Crystal, Symmetry, System, Method, Remark, Result
hexagonal gallium nitride, -, Ge atom occupying a Ga lattice site neighboring a Li atom occupying a Ga lattice site, HSE06, shallow levels aren't counted, highest stable charge 1 e; lowest stable charge -1 e
wurtzite aluminum nitride, -, Ga atom occupying an Al lattice site neighboring an Y atom occupying an Al lattice site, HSE06, shallow levels aren't counted, highest stable charge 1 e; lowest stable charge 0 e
4H-SiC, P63mc, interstitial N, HSE06, N_i can rearrange into a lower defect; shallow levels aren't counted, highest stable charge 2 e; lowest stable charge -1 e
baddeleyite (zirconia), -, Sr atom occupying a Zr lattice site neighboring a Ta atom occupying a Zr lattice site, HSE06, the host may rearrange around Sr_Zr–Ta_Zr(+1); shallow levels aren't counted, highest stable charge 1 e